Q: What does DFT-PBEsol give for PdIn2 (No. 139)?
A: The DOS within ~0.2 eV of E_F is 0.235 states/eV per atom and the average v_F is 11.39 10⁵ m/s.

Task: estimate the PET-OMAD-S (machine-learned potential) result for a (11-20)-oriented surface of Al2CS (No. 166) (thickness t = 6.4 Å).
Answer: γ_surf 1.64 J/m²